Conduction electrons in Re<sub>2</sub>Th<sub>2</sub>Si<sub>2</sub>C in C2/m was studied in r2SCAN + spin-orbit coupling (remark: The undoped crystal's own electrons and holes change the coefficient by 10 μV/K or more up to 10²¹ per cm³ at 300 K, up to 10²¹ at 600 K and up to 10²¹ at 900 K, and the second set's often at heavier doping and lower temperature too. Those values hang on the overlap, and on giving electrons and holes the same relaxation time. r2SCAN can close a real gap. HSE06 gives these bands no gap), where its S (300 K, doping 1e+18 cm⁻³) equals -9 μV K⁻¹, its S (300 K, doping 1e+19 cm⁻³) equals -9 μV K⁻¹, its S (300 K, doping 1e+20 cm⁻³) equals -12 μV K⁻¹ and its S (300 K, doping 1e+21 cm⁻³) equals -24 μV K⁻¹.
Holes in Y3ONS2 in C2/m was studied in HSE06 + spin-orbit coupling, where its S (300 K, doping 1e+18 cm⁻³) equals 547 μV K⁻¹, its S (300 K, doping 1e+19 cm⁻³) equals 350 μV K⁻¹, its S (300 K, doping 1e+20 cm⁻³) equals 162 μV K⁻¹ and its S (300 K, doping 1e+21 cm⁻³) equals 45 μV K⁻¹.